Task: estimate the r2SCAN+rVV10 result for originally adsorbate-free amorphous InGaZnO4 following an uptake of 1.7 HBr per nm² (simulation cell with a 1.16 nm² cross-section parallel to the surface) (remark: a rebuilt layer, which a real surface needn't reach; one patch of a glass that a learned potential made).
Answer: E_vac(modified) − E_vac(unmodified), each relative to the potential deep in the slab 0.14 eV

Task: estimate the r2SCAN+rVV10//rev-vdW-DF2 result for Ru(acac)2(CO)2 adsorbed on Ru(0001) precovered with 1.9 acac per nm² (1.59 nm² cell, acac: acetylacetonate) (remark: the same calculation in rev-vdW-DF2 missed its lab check on clean surfaces).
Answer: adsorption energy (negative values indicate binding) -3.17 eV and E_ads − E_ads(clean surface), positive if weaker 0.52 eV

Task: estimate the HISS result for O interstitial in amorphous Ga-Zn-O (Ga:Zn = 1:1) (at a site where it rests at charge 0 as a peroxide ion, with O bonded to Zn at 2.02 Å, Ga at 2.04 Å, Zn at 2.25 Å, and O bonded to Zn at 1.99 Å, Zn at 2.02 Å) (remark: a learned potential made the glass; not checked against measurements, and a related check on crystals missed; a single hole may be bound too weakly; one site in one model).
Answer: effective correlation energy U_eff -1.22 eV

Task: estimate the HSE06 result for interstitial H in a stack of orthorhombic Hf0.5Zr0.5O2 between W(001) electrodes with 6.0 more O per nm² (in the outermost atomic layer of the electrode at interface 1, areal density 7.5×10¹³ cm⁻²) (remark: one site in one model).
Answer: Bader charge on H -0.46 e

Q: What does HSE06-D3(BJ)//r2SCAN+rVV10 give for the reaction Hf(C2H5)* + F* + Zn(C2H5)2(g) → Hf(C2H5)2* + ZnF(C2H5)(g) at a top Hf atom (originally bonded to 5 F and 1 O) on amorphous HfO2 (6.7 F nm⁻²) (simulation cell with a 1.19 nm² cross-section parallel to the surface) (remark: not checked against measurements; a state may be metastable; one patch of a glass that a learned potential made; the surface is metastable, as it has a lower form)?
A: The ΔE_rxn for the ligand-uptake step is 1.33 eV.

Q: What does optB88-vdW//rev-vdW-DF2 give for the reaction Rh(acac)3* → Rh(CH3C(O)CHC(CH2)O)(acac)2* + H* on Rh(111) precovered with 2.5 CH3 per nm² (1.57 nm² cell, acac: acetylacetonate) (remark: the same calculation in rev-vdW-DF2 missed its lab check on clean surfaces' barriers; the search may have missed a lower arrangement of the layer)?
A: The forward activation barrier from the adsorbed reactant is 0.54 eV and the ΔETS relative to the clean surface (gas-phase reference for both) is -0.17 eV.

Task: estimate the harmonic transition-state theory on optB88-vdW//rev-vdW-DF2 result for the reaction CH3NHCH2* → CH3NHCH* + H* on Co(0001) (remark: the same calculation in rev-vdW-DF2 missed its lab check on barriers).
Answer: log10 of the forward rate coefficient in s⁻¹ at 200 °C 8.4, log10 of the forward rate coefficient in s⁻¹ at 300 °C 9.2, log10 of the forward rate coefficient in s⁻¹ at 400 °C 9.8 and log10 of the reverse rate constant in s⁻¹ at 300 °C, per site at unit coverages 8.2

Task: estimate the r2SCAN + SOC + a Boltzmann size-effect model result for B2 ScAg (single-crystalline, specularity parameter p = 0, average over crystal orientations) (remark: not checked against measurements; its bulk resistivity comes from a calculation that missed its lab check).
Answer: 295 K resistivity of a square nanowire, 5 nm × 5 nm cross-section 40.3 μΩ·cm, 295 K resistivity of a square nanowire, 10 nm × 10 nm cross-section 29.6 μΩ·cm, 295 K resistivity of a square nanowire, 20 nm × 20 nm cross-section 24.6 μΩ·cm and 295 K resistivity of a square nanowire, 50 nm × 50 nm cross-section 21.8 μΩ·cm

Q: What does RPBE//r2SCAN+rVV10 give for the reaction Br* + H* → HBr(g) (recombinative desorption) at facing atoms of two dimer rows (Si-Br and Si-H) on otherwise clean Si(001)-(2×1) surface (cell cross-section 2.36 nm² parallel to the surface) (remark: not checked against measurements; a state with two lone dangling bonds may have a lower, spin-polarized form)?
A: The overall reaction energy, products separated is 1.99 eV.

Task: estimate the ωB97M-V//r2SCAN+rVV10 result for the reaction Zn* + F* + Ga(NMe2)3(g) → Zn(NMe2)* + GaF(NMe2)2(g) at a top Zn atom (originally bonded to 4 F and 1 O) on fluorinated wurtzite ZnO(10-10), with 11.9 F per nm² (1.34 nm² cell) (remark: not checked against measurements; the surface is metastable, as it has a lower form).
Answer: ΔE_rxn for the ligand-uptake step -0.81 eV

Q: What does DD-r2SCAN give for P on O's site in α-Al2O3 (R-3c) (net spin 0 μB at charge +3 and 1 μB at charge +2, in a metastable form at charge +2) (remark: it has rearranged away from the named sites; one charge is never the lowest (negative U); one vibration describes it poorly; such values missed their lab check)?
A: The Huang–Rhys S of the final charge state +3 after a vertical transition at the geometry of charge state +2 is 34, the effective vibrational energy ħΩ of the charge +3 state along the +3/+2 configuration coordinate is 39 meV, the Huang–Rhys S of the final charge state +2 after a vertical transition at the geometry of charge state +3 is 36, the effective vibrational energy ħΩ of the charge +2 state along the +3/+2 configuration coordinate is 51 meV, the luminescence band width at 0 K for capture of an electron by the defect with charge +3 is 0.56 eV and the emission FWHM at 0 K for hole capture in charge state +2 is 0.57 eV.

Q: What does r²SCAN give for an O atom (bonded to 2 Ga and 2 Zn; 2.94 Å from the defect) at an O vacancy holding one H (charge +1; as H on metal; the missing O was bonded to 1 In, 1 Ga and 2 Zn; nearest metals Ga at 1.9 Å, Zn at 2.0 Å, In at 2.5 Å, Zn at 2.6 Å and Zn at 3.3 Å) in amorphous multicomponent oxide with In, Ga and Zn cations in a mole ratio of 1:1:4 (remark: not checked against measurements; a learned potential made the glass; without the cell's charged background, about 0.2 eV higher per unit of positive charge; with the core hole its sign may differ)?
A: The initial-state contribution to the O 1s binding energy shift from the average over O atoms in the defect-free film is 1.46 eV and the initial-state oxygen 1s core-electron binding energy minus that of the same atom without the defect is 0.15 eV.

Task: estimate the r²SCAN result for an O atom (bonded to 1 In and 3 Zn; 3.30 Å from the defect) at an O vacancy (charge 0; the missing O was bonded to 2 In and 3 Zn; nearest metals Zn at 2.0 Å, In at 2.0 Å, Zn at 2.1 Å, In at 2.2 Å and Zn at 2.5 Å) in non-crystalline In-Zn oxide of metal composition In:Zn = 1:2 (remark: not checked against measurements; a learned potential made the glass; it may ionize in a larger cell; with the core hole its sign may differ).
Answer: initial-state contribution to the O 1s binding energy shift from the average over O atoms in the defect-free film 0.05 eV and initial-state oxygen 1s core-electron binding energy minus that of the same atom without the defect -0.21 eV

Task: estimate the harmonic transition-state theory on RPBE//rev-vdW-DF2 result for the reaction MoO2(NH)Br2* + H* → MoO2(NH)Br* + HBr* on Mo/N-terminated β-Mo2N(001) (remark: the program warned about an electronic state; close to its periodic image, so may depend on the cell's size; only an estimate, as no saddle converged).
Answer: log10 of the reverse rate constant in s⁻¹ at 300 °C, per site at unit coverages 5.1

Q: What does r2SCAN+rVV10 give for Cl adsorbed on clean Mo(100), coverage 5.1 nm⁻² (simulation cell with a 0.79 nm² cross-section parallel to the surface) (remark: a rebuilt layer, which a real surface needn't reach; from a provisional projection; r2SCAN+rVV10's magnetism here may be an artefact)?
A: The initial mean ICOHP of intact Mo–Mo backbonds, surface Mo later bonded to 1 added Cl is -2.24 eV and the average back-bond ICOHP to Mo after surface modification (unbroken bonds, surface Mo with 1 added Cl) is -1.89 eV.

Task: estimate the ωB97M-V//r2SCAN+rVV10 result for SiH4 adsorbed on dried non-crystalline SiO2 featuring exposed, strained Si sites and free OH groups at an areal density of 1.4 nm⁻² (cell footprint 1.45 nm²) (remark: not checked against measurements; one patch of a glass that a learned potential made; the slab has a lower form).
Answer: E_ads of the molecule (negative = bound) -0.34 eV

Q: What does RPBE//rev-vdW-DF2 give for the reaction AlCpI* → AlI* + (Cp)* on Al/Co-terminated CoAl(110) (remark: this method puts whole depositions too far uphill)?
A: The reaction energy with each species adsorbed separately is 0.08 eV.

Q: What does RPBE on rescaled r2SCAN geometries give for a free-standing [110] nanowire (d = 0.82 nm) of WSi2 (I4/mmm) (18-atom W6Si12 repeat unit) (remark: not checked against measurements; partly reconstructed from the ideal cut)?
A: The energy per atom relative to the bulk crystal at 0 K is 0.770 eV/atom and the excess energy normalized by the nominal surface area at 0 K is 1.85 J m⁻².

Task: estimate the HSE06 result for Cu at the Ge position in rutile GeO2 (P4_2/mnm) (charge-state-specific ground-state geometry) (remark: the supercell may bias an open shell's anisotropy; not checked against measurements).
Answer: minimum principal component of the elastic dipole tensor for q = 0 (positive = expansive) 2.7 eV, intermediate eigenvalue of the elastic dipole tensor in charge state 0 (positive for lattice expansion) 5.1 eV and maximum eigenvalue of the elastic dipole tensor Pij for q = 0 (positive = expansive) 7.7 eV

Task: estimate the PBE0-D3(BJ) result for the gas-phase reaction ReO3(OH) → ReO3 + OH.
Answer: R(Re-O_LG) in the reactant, LG = leaving group 1.857 Å, total Wiberg-Mayer bond index to the leaving ligand 0.82, relaxed force constant of the dissociating bond 467 N/m, Bader charge of the leaving ligand in the reactant -0.49 e and electronic dissociation energy to frozen fragments 463 kJ/mol

Q: What does harmonic transition-state theory on RPBE//rev-vdW-DF2 give for the elementary step CNH2* → CNH* + H* at the N/Ti-terminated (100) surface of TiN?
A: The log10 of the forward rate coefficient in s⁻¹ at 200 °C is 3.7, the log10 of the forward rate coefficient in s⁻¹ at 300 °C is 5.3, the log10 of the forward rate coefficient in s⁻¹ at 400 °C is 6.5 and the log10 of the reverse rate constant in s⁻¹ at 300 °C, per site at unit coverages is 6.2.

Q: What does scalar-relativistic r2SCAN give for an isolated pair of neutral Nb and Sn atoms (lowest electronic state found, relative to the separate atoms) (remark: not checked against measurements)?
A: The pair potential V(r) at r = 1.4 Å is 46.86 eV, the pair potential V(r) at r = 1.5 Å is 30.87 eV, the pair potential V(r) at r = 1.6 Å is 20.12 eV, the pair potential V(r) at r = 1.8 Å is 7.862 eV, the pair potential V(r) at r = 2 Å is 1.811 eV and the pair potential V(r) at r = 2.2 Å is -0.747 eV.

Task: estimate the B2GP-PLYP-D3(BJ)//ωB97X-D3(BJ) result for the gas-phase dissociative electron attachment e⁻ + GeCl2(NHMe2) → GeCl(NHMe2)⁻ (as loosely held pieces) + Cl (remark: not checked against measurements).
Answer: minimum energy thermochemically required for the reaction at 0 K 3.68 eV

Task: estimate the LDA result for polar orthorhombic (Pca21) Hf0.5Zr0.5O2 with Mg on 3.12% of the cation sites and compensating vacancies on 1.56% of the O sites ((001) film at +2% biaxial strain, one quasi-random Zr16Hf15MgO63 cell, single domain, axis 1 the long one and 3 along the polarization as counted from fluorite) (remark: not checked against measurements).
Answer: e33 -2.01 C/m2, e31 -2.07 C/m2, e32 -1.69 C/m2, e15 -0.40 C/m2 and e24 0.57 C/m2

Q: What does binary-encounter-Bethe (BEB) theory on Hartree-Fock orbitals with an ωB97M-V threshold give for gaseous SiCl(NMe2)3 (name: chlorotris(dimethylamino)silane) (remark: not checked against measurements)?
A: The total electron-impact ionization cross section at 10 eV is 0.591 Å², the total electron-impact ionization cross section at 12 eV is 1.51 Å², the total electron-impact ionization cross section at 15 eV is 3.74 Å², the total electron-impact ionization cross section at 20 eV is 9.75 Å², the total electron-impact ionization cross section at 30 eV is 19.0 Å² and the total electron-impact ionization cross section at 50 eV is 27.0 Å².

Q: What does r2SCAN+rVV10 give for a fully strained (unrelaxed in-plane) epitaxial Nb layer on Pd(100) (2 atomic layers) (remark: the slab's magnetism may be an artefact)?
A: The work function (WF) is 4.79 eV, the d_min(first layer–Pd_sub) is 2.80 Å, the Bader partial charge per atom in the first layer is 0.60 e, the absolute value of the Hirshfeld-projected spin moment per atom, top layer is 0.00 Bohr magnetons and the Ed − EF of the surface layer is 0.89 eV.

Task: estimate the r2SCAN+rVV10 result for Ba-doped m-HfO2 (P21/c), 9.38 cat% Ba, with 4.69% compensating O vacancies (σ = 0, single SQS configuration, Hf29Ba3O61).
Answer: beta angle of the monoclinic unit cell 97.9 ° and cell volume normalised by the number of cation sites 35.23 Å3

Task: estimate the B2GP-PLYP-D3(BJ)//ωB97X-D3(BJ) result for gaseous TeMeBr (name: bromo(methyl)tellurium) (remark: not checked against measurements).
Answer: vertical ionization energy 8.19 eV, adiabatic ionization potential 8.16 eV, E(neutral) − E(anion) with both at the neutral equilibrium geometry 0.51 eV, adiabatic electron affinity 1.60 eV and VDE of the anion 2.44 eV

Task: estimate the r2SCAN with semicore states result for an O atom (bonded to 2 In and 2 Zn at 2.07 to 2.16 Å) in amorphous multicomponent oxide with In, Ga and Zn cations in a mole ratio of 2:1:2 (pristine, quenched model 1) (remark: such values missed their lab check; a learned potential made the glass).
Answer: C_Q(¹⁷O) -1.65 MHz

Task: estimate the r2SCAN+rVV10 result for an inhibitor layer of butanal (bound by butanal + H* → C4H9O*) on hydroxylated m-ZrO2(-111) with 4.5 × 10¹⁴ bridging OH/cm² (A = 1.33 nm², θ = 0.8 molecules nm⁻²).
Answer: mean C-O bond length to the surface 1.37 Å, mean O-Zr bond length to the surface 2.34 Å, average Bader charge on each molecule's largest adsorbed fragment 0.57 e and change in the cell's dipole moment from the uninhibited surface (positive if its positive end points outward) 0.11 e Å

Task: estimate the ωB97M-V//ωB97X-D3(BJ) result for the gas-phase dissociation TeH(tBu)⁺ → Te(tBu) + H⁺ (remark: not checked against measurements).
Answer: ΔE_diss(0 K) 8.18 eV

Q: What does rev-vdW-DF2 give for *AlH(CH3)2F → *AlH(CH3)F + *CH3 on the Al-terminated (110) facet of Al3Ta (remark: this method puts whole depositions too far uphill)?
A: The reaction energy with each species adsorbed separately is -0.14 eV.